[PBEsol at r2SCAN's lattice] AsGa, nearest-neighbor V_As–H_i pair, charge state 0, Cs symmetry (remark: the cell may be too small): H-Ga bond distance at the defect in the 64-site cell with one k-point = 1.580 angstrom